Calculated properties

Ag3 Cu1, (110)-oriented slab, film thickness ~8 Å, {100}-oriented with respect to the parent cubic axes by PBEsol => unit cell dimension a 3.990 angstrom, cell parameter along the b axis 7.713 angstrom, mean distance to the closest neighbouring atom 2.655 angstrom, distance between the outermost atomic planes 6.076 angstrom